(10-11)-oriented Hf2C surface (space group R-3m), 11.1-Å-thick slab / MVS / density of states N(E) averaged over approximately E_F ± 0.2 eV 0.579 states/eV per atom
Al2AgPd6 (space group Fmmm) / r2SCAN meta-GGA / Θ_D (elastic) 292.6 K